[r2SCAN meta-GGA] Ge dangling bond (backed by two Ge and one Si) with added OH near the interface of SiO2 on relaxed Si0.25Ge0.75(001), 0.5 Å into the Si0.25Ge0.75 from interface 2 (remark: one site in one model; a metastable level in HSE06; a lower structure may be missing; the passivant doesn't stay bonded at the defect; the defect moves or rebonds away from this site; its rebonding leaves an atom further out short of a bond; its depth differs with its charge; the same calculation in HSE06 missed its lab check): transition level above valence band of Si0.25Ge0.75 (-1/-2) = 0.44 eV